| crystal | space group | system | theory | distance from the Pd atom to its nearest neighbour, S (charge 0) [Å] | displacement of the Pd atom from the lattice site (charge 0) [Å] | distance from the Pd atom to its nearest neighbour, S (charge -1) [Å] | displacement of the Pd atom from the lattice site (charge -1) [Å] | distance from the Pd atom to its nearest neighbour, Se (charge -2) [Å] | displacement of the Pd atom from the lattice site (charge -2) [Å] |
|---|---|---|---|---|---|---|---|---|---|
| ordered GeSe0.75S0.25 | P-1, #2 | Pd_Ge center, an ordered alloy, on the 2i site with 1 S + 2 Se neighbours at a mean 2.53 Å | hybrid DFT (HSE06) | 2.43 | 1.30 | 2.48 | 1.30 | 2.51 | 1.03 |